DFT results

Task: estimate the r2SCAN result for ScYAl2O6 (space group P-3m1).
Answer: CBM effective mass 0.43 m0